Calculated properties

When gaseous Ru(CH3N(CH3)NH)F4 is calculated with PW6B95-D3(BJ)//ωB97X-D3(BJ) (remark: the quartet is spin-contaminated, so the true gap may be twice this; spin-contaminated; a ground state's spin is unsure), the energy of the quartet relative to the doublet is 13.5 kJ/mol.